| Crystal | Case | Method | Remark | Result |
|---|---|---|---|---|
| RuO(tmm) adsorbed on Ru(10-11) | tmm: trimethylenemethane | rev-vdW-DF2 | - | total net Bader charge summed over the adsorbate atoms -1.00 e; adsorbate-induced work function change, one adsorbate per 0.93 nm² -0.75 eV; maximum harmonic vibrational wavenumber of the adsorbate 3016 cm^-1 |
| N₂H₄ on amorphous SiO₂ with 4.1 OH/nm² | 0.69 intact molecules per nm² | r2SCAN+rVV10 | one small patch, and a learned potential made the glass; the surface is metastable, as it has a lower form | q_ads (Bader, net) 0.13 e; vacuum energy level shift on adsorption -0.13 eV |
| MoCl₄ adsorbed on Mo(110) already carrying 7.1 NH adsorbates per square nanometre | surface cell area 1.12 nm² | rev-vdW-DF2 | the layer rearranges into a higher form than its reference, and a lower one may exist; it may split as it lands; the layer has a lower arrangement that the search missed; the search may have missed a lower arrangement of the layer | total net Bader charge summed over the adsorbate atoms -1.48 e; change in surface work function after adsorption 0.97 eV; maximum harmonic vibrational wavenumber of the adsorbate 328 cm^-1 |
| Rh(CH₂CHCH₂)₃ adsorbed on Rh(111) already carrying 5.7 NH adsorbates per square nanometre | surface cell area 1.57 nm² | rev-vdW-DF2 | - | total net Bader charge summed over the adsorbate atoms 0.00 e; change in surface work function after adsorption -0.07 eV; maximum harmonic vibrational wavenumber of the adsorbate 3118 cm^-1 |